Simulation summary

Formula	Symmetry	Case	Method	Remark	Result
tantalum(III) nitride	P-6m2, #187	Co_{Ta} defect	r²SCAN	not checked against measurements	solution energy (against bulk Co and bulk Ta) 3.50 eV
H-free amorphous silicon oxycarbide (9% C) with one extra Al atom	-	charge +1, Fermi level at mid-gap, mean over cells' lowest sites	r²SCAN	not checked against measurements; the glass is a bond-switching model; the glass settled further in some cells	solution energy (against bulk Al) 0.53 eV; solution energy (against a free Al atom) -3.06 eV